Computed values

Formula  Symmetry  Case  Theory  Remark  Result
tetragonal Re₃Pt₁₂Cu  P4/mmm  +1.5% shear, axes [001] and [100]  GGA-PBEsol  -  density of states N(E) averaged over approximately E_F ± 0.4 eV 1.141 states/eV per atom; elastic strain energy 1.417 meV/atom; shearing stress 2.071 GPa
orthorhombic WRu₄Al₃  Cmmm  -  GGA-PBEsol  -  density of states N(E) averaged over approximately E_F ± 0.4 eV 0.323 states/eV per atom
orthorhombic Hf₃Ru₄Ge₄  Immm  -  EV93  -  density of states N(E) averaged over approximately E_F ± 0.4 eV 0.643 states/eV per atom
monoclinic NbMoCo  Cm  Cm ordered phase  vdW-DF3-opt1  -  density of states N(E) averaged over approximately E_F ± 0.4 eV 1.033 states/eV per atom
Zr5NbC5  C2/m  -  r²SCAN  -  density of states N(E) averaged over approximately E_F ± 0.4 eV 0.314 states/eV per atom
orthorhombic V₅Rh₆Ni  Immm  -2% uniaxial deformation along [100]  GGA-PBEsol  -  density of states N(E) averaged over approximately E_F ± 0.4 eV 0.998 states/eV per atom; elastic strain energy 2.974 meV/atom; uniaxial stress σ (positive in tension) -3.571 GPa
monoclinic VFe₅S₈  Pm  at 5 gigapascals  r²SCAN  -  density of states N(E) averaged over approximately E_F ± 0.4 eV 0.595 states/eV per atom
trigonal Ti₃VAl₂N₂  P-3m1  -  GGA-PBEsol  -  density of states N(E) averaged over approximately E_F ± 0.4 eV 0.481 states/eV per atom
Hf3TaSe8  R-3m  -  BEEF-vdW  -  density of states N(E) averaged over approximately E_F ± 0.4 eV 0.300 states/eV per atom
hexagonal Nb₃SnS₆  P6₃22  -  vdW-DF-cx  -  density of states N(E) averaged over approximately E_F ± 0.4 eV 0.345 states/eV per atom
rhombohedral Ag₈In₃Sn  R3m  -  AM05  doubtful: the k-mesh, or the interpolation on it, may be too coarse  density of states N(E) averaged over approximately E_F ± 0.4 eV 0.350 states/eV per atom
hexagonal AgCuIn  P-6m2  at 6 gigapascals  LDA  -  density of states N(E) averaged over approximately E_F ± 0.4 eV 0.223 states/eV per atom